| Formula | Symmetry | Case | Theory | Remark | Result |
|---|---|---|---|---|---|
| platinum silver antimonide Pt₆AgSb | Fm-3m | on the lattice of Pt6CuSb | SG4 | without LO-TO splitting | highest phonon wavenumber at q = 0 (without LO–TO splitting) 219 cm⁻¹ |
| SrTi2Pt2 | I4/mmm | on the lattice of SrZr2Pt2 | MS1 | - | calculated band-gap energy 0.00 eV |
| yttrium hafnium zirconium antimonide Y₄HfZr₃Sb₄ | C2/m | - | HSE06 | - | electronic density of states near the Fermi level (within about 0.4 eV) 0.770 states/eV per atom; E_mix (ref. YZrSb and YHfSb, both I4/mmm) -1.797 meV atom⁻¹ |
| zirconium titanate (ZrTiO₄) | C2 | +3% biaxial strain in the (001) plane | PBEsol | doubtful: two programs disagree under PBEsol | lattice thermal conductivity (κ_xx + κ_yy + κ_zz)/3 at 300 K 4.389 W/(m K); direction-averaged lattice contribution to the thermal conductivity at 300 K with every element isotopically pure 4.405 W/(m K) |